Simulation summary

| Compound | System | Functional | Remark | Result |
|---|---|---|---|---|
| unsupported (100) nanosheet comprising 6 cationic layers of antipolar Pbca-HfO₂ | indexed on a 10.0 × 5.2 × 5.0 Å cell, at -3% biaxial strain, bare | r²SCAN+rVV10 | this method missed its lab check; it may have no barrier to the lower form; only metastable | cation interlayer relaxation Δd_1,2 vs. bulk (counted from the surface inward, top and bottom averaged) 10.9 %; cation interlayer relaxation Δd_2,3 vs. bulk (counted from the surface inward, top and bottom averaged) -0.1 %; cation interlayer relaxation Δd_3,4 vs. bulk (counted from the surface inward, top and bottom averaged) 0.2 % |
| gas-phase electron-impact dissociative ionization GeCl₄(NH₃) + e⁻ → Cl⁺ + GeCl₃(NH₃) + 2e⁻ | - | r²SCAN-D4//ωB97X-D3(BJ) | not checked against measurements | thermochemical threshold at 0 K 16.29 eV |
| gas-phase dissociative ionization e⁻ + AlMe(AsH3) → Al(AsH3)⁺ + CH3 + 2 e⁻ | - | CCSD(T)//ωB97X-D3(BJ) | not checked against measurements | thermochemical threshold at 0 K 8.34 eV |
| hexagonal gallium mononitride | fluorine interstitial, net spin 1 μB at charge 0 and 0 μB at charge -1 | r2SCAN | one charge is never the lowest (negative U); from an extrapolated curve; such values missed their lab check | reorganization energy in charge state 0, from the optimized geometry of charge state -1 1.07 eV; Huang–Rhys S of the final charge state 0 after a vertical transition at the geometry of charge state -1 51 |
| perovskite BaTiO₃:Zr (3 Zr_Ti per 8 f.u.) | one quasi-random cell, stress-free | LDA | not checked against measurements | E − 0.625 E(perovskite BaTiO₃) − 0.375 E(perovskite BaZrO₃) 46.9 meV per formula unit |
| isolated Co adatom at the A-type step (square microfacet) of Cu(111) | - | transition-state theory on RPBE with r²SCAN+rVV10's prefactor | the same calculation in r2SCAN+rVV10 missed its lab check on barriers | edge-diffusion jump rate per path along the base of the step at 25 °C 1.1e+07 s⁻¹; edge-diffusion jump rate per path along the base of the step at 100 °C 1.5e+08 s⁻¹; edge-diffusion jump rate per path along the base of the step at 250 °C 2.7e+09 s⁻¹; edge-diffusion jump rate per path along the base of the step at 400 °C 1.4e+10 s⁻¹ |
| gaseous GeMe3(NEt2) | name: (diethylamino)trimethylgermane | ωB97M-V//ωB97X-D3(BJ) | - | N(2p) character of the hole left by vertical ionisation 70 %; C(2p) character of the hole left by vertical ionisation 16 %; H(1s) character of the hole left by vertical ionisation 8 %; RMS radius of the orbital vacated by vertical ionization 1.7 Å |
| gas-phase reaction La(tBu)3 → LaH(tBu)2 + Me2C=CH2 | - | PBE0-D3(BJ) | not checked against measurements | heat of reaction at 298 K (ΔH, negative if exothermic) 108.5 kJ/mol; ΔS of reaction at T = 298 K and p = 1 bar 190 J/(mol K) |
| a free-standing (-111) film of 6 cation layers cut from monoclinic (P21/c) Hf0.5Zr0.5O2 | Hf and Zr in alternate planes, bare | one-shot HSE06 on r²SCAN+rVV10 orbitals and geometries | not checked against measurements; the k-mesh can miss a band edge | mean ionization potential (IP) of the top and bottom surfaces 7.58 eV; EA (average of both surfaces) 2.44 eV; calculated Eg (counting any surface states) 5.15 eV |
| single-atom F adsorbate on free-standing penta-PdS₂ monolayer | - | rev-vdW-DF2 | not checked against measurements | formation energy of the neutral defect relative to gas-phase F₂ -1.00 eV |
| wurtzite GaN with 8.33% Lu on the cation sublattice | (0001) film at -3% biaxial strain, one quasi-random Ga44Lu4N48 cell | LDA | not checked against measurements | unit-cell dimension a 3.099 Å; lattice constant c 5.269 Å |
| isolated neutral Fe–Sr atom pair | lowest electronic state found, head-on collision, by centre-of-mass energy | scalar-relativistic PBE0 | not checked against measurements | classical turning point at 1000 eV 0.582 Å; classical turning point at 3000 eV 0.4032 Å |
| Ni(C₆H₄O₂)₂(H₂O)₂²⁻ (aq) | octahedral, triplet, ligand bound by 4 phenolic O; ligand, in any protonation state: catecholate | B3LYP-D4/C-PCM with no outer waters | - | shortest bond length from Ni to the ligand's phenolic O 2.021 Å; longest bond length from Ni to the ligand's phenolic O 2.067 Å; shortest Ni–OH2 bond length 2.195 Å; max. nickel–water bond length r(Ni–Ow) 2.374 Å |
| amorphous WO₃ slab with a surface OH density of 4.1 per nm², modeling the native oxide on tungsten | reaction Hf(NEtMe)4 → Hf(NEtMe)3* + NEtMe* (Hf(NEtMe)4 = tetrakis(ethylmethylamido)hafnium), 1.46 nm² cell | r²SCAN+rVV10 | not checked against measurements; one patch of a glass that a learned potential made | annealed-surface reaction energy, separated reactants to adsorbed products -2.31 eV |
| gaseous CoCl2(NMe3)⁺ | quintet, in loosely held pieces, cation of: dichloro(trimethylamine)cobalt | ωB97M-V//ωB97X-D3(BJ) | the triplet is spin-contaminated, so the true gap may differ much; a ground state's spin is unsure | E(triplet) − E(quintet) 0.46 eV |
| isolated neutral Ar–Ga atom pair | lowest electronic state found, classical scattering by the repulsive part of the potential, by centre-of-mass energy | scalar-relativistic LDA | not checked against measurements | elastic momentum-transfer cross section Qm at 100 eV 3.54 Å²; elastic momentum-transfer cross section Qm at 300 eV 2.01 Å²; elastic momentum-transfer cross section Qm at 1000 eV 1.03 Å²; elastic momentum-transfer cross section Qm at 3000 eV 0.499 Å² |
| vapor-phase conversion of RhCl(CO)₂ and Al(CH₃)₃ into Rh(CH₃)(CO)₂ and Al(CH₃)₂Cl by exchange of ligands | - | ωB97X-D3(BJ) | - | length of the new rhodium–carbon bond in the first reaction product 2.04 Å; Mayer bond order (MBO) of the newly formed Rh–C bond in the first product 0.86; charge on Rh in the first product from Hirshfeld population analysis 0.23 e; interatomic distance R(Al-Cl) of the newly created bond in the second product 2.11 Å; Al-Cl Mayer BO (bond formed, product 2) 1.14; Hirshfeld partial charge q(Al) in the second product 0.58 e |
| cleavage of the GeI–Cl bond in gas-phase GeClI | - | B2GP-PLYP-D3(BJ)//ωB97X-D3(BJ) | not checked against measurements | D_0 3.91 eV |
| gas-phase electron-impact dissociative ionization CoHCl + e⁻ → Cl⁺ + CoH + 2e⁻ | - | r²SCAN-D4//ωB97X-D3(BJ) | not checked against measurements | thermochemical threshold at 0 K 16.99 eV |
| (0001)-oriented wurtzite Zn₀.₆₇Mg₀.₃₃O between short-circuited nitrogen-terminated TiN(111) electrodes | 8 cation planes thick, ordered alloy with zigzag chains of the rarer cation, rock-salt TiN strained to fit the film, abrupt single-domain model | r²SCAN+rVV10 | this method missed its lab check; the electrode is strained by up to 6.1%; an electrode reconstructed; a band edge is near the Fermi level in r2SCAN+rVV10, so carriers may spill into the film; includes any change in the interface's bonding | Φn(P away from electrode) − Φn(P toward electrode) -0.84 eV; change in electron barrier height on polarisation reversal (away from the electrode minus towards it, rescaled to a thick film) -0.80 eV; effective screening length λ_eff -0.043 Å |
| a-In–Ga–Zn–O with cation ratio In:Ga:Zn = 1:3:2 | O atom (bonded to 2 In and 1 Ga; 2.90 Å from the defect) at interstitial H (charge -1; as a hydroxyl; nearest metals Ga at 2.4 Å, In at 2.7 Å, In at 2.8 Å, Ga at 3.1 Å and Zn at 3.4 Å) | LAK on r²SCAN geometries | such values missed their lab check; a learned potential made the glass; metals trap two of the electrons, and in HSE06 such forms are almost never as stable as charge +1 | C_Q (e²qQ/h) of ¹⁷O 5.01 MHz |
| fluorinated monoclinic ZrO2(-111), with 18.0 F per nm² | ligand transfer F* + SiCl2(CH3)2 → Cl* + SiFCl(CH3)2, which hands Cl to a top Zr atom (originally bonded to 5 F and 3 O), 1.33 nm² cell | HSE06-D3(BJ)//r²SCAN+rVV10 | not checked against measurements; the product has a lower form; the starting site has a lower form; the surface is metastable, as it has a lower form | ΔE (separated reactants → separated products) 0.68 eV; E_des of the gaseous product 1.26 eV |
| the aqueous cleavage of the As-O bond of As(OH)2-OAs(OH)2 (a cluster model of the native oxide of a III-V compound of As) by water | 3 further explicit waters, in pure water, an alternative to the lowest path found, direct path with no adduct | ωB97M-V/C-PCM//B3LYP-D4 | this method missed its lab check | ΔG‡ at 25 °C (maximum rise in G from the reactants or any prior minimum) 93.9 kJ/mol |
| amorphous InGaZnO₄ with a low mass density of 5.53 g cm⁻³ | In atom (neighbours O at 2.02, 2.05, 2.13, 2.14 and 2.62 Å; nearest metal Zn at 3.08 Å; 2.41 Å from the defect) at an O vacancy (charge +2; the missing O was bonded to 3 In and 1 Zn; nearest metals In at 2.2 Å, In at 2.4 Å, In at 2.8 Å, In at 3.3 Å and Zn at 3.5 Å) | r²SCAN ΔSCF | not checked against measurements; a learned potential made the glass; includes a lasting rearrangement of the glass; without the cell's charged background, about 0.2 eV higher per unit of positive charge | In 3d binding energy relative to the average for indium in the defect-free film 0.16 eV |